{"formula": "gaseous RuH(PF3)3", "case": "name: hydridotris(trifluorophosphine)ruthenium", "xc": "binary-encounter-Bethe (BEB) theory on Hartree-Fock orbitals with an ωB97M-V threshold", "remark": "not checked against measurements; Hartree-Fock's electronic state may differ from DFT's", "Maxwellian electron-impact ionization rate coefficient at T_e = 2 eV [m³/s]": 2.6e-16, "Maxwellian electron-impact ionization rate coefficient at T_e = 3 eV [m³/s]": 2e-15, "Maxwellian electron-impact ionization rate coefficient at T_e = 5 eV [m³/s]": 1.4e-14, "Maxwellian electron-impact ionization rate coefficient at T_e = 10 eV [m³/s]": 9e-14}
{"formula": "gaseous BCl3(PH3)", "case": "name: trichloro(phosphine)boron", "xc": "binary-encounter-Bethe (BEB) theory on Hartree-Fock orbitals with an ωB97M-V threshold", "remark": "not checked against measurements", "Maxwellian electron-impact ionization rate coefficient at T_e = 2 eV [m³/s]": 2.9e-16, "Maxwellian electron-impact ionization rate coefficient at T_e = 3 eV [m³/s]": 2.8e-15, "Maxwellian electron-impact ionization rate coefficient at T_e = 5 eV [m³/s]": 2e-14, "Maxwellian electron-impact ionization rate coefficient at T_e = 10 eV [m³/s]": 1.1e-13}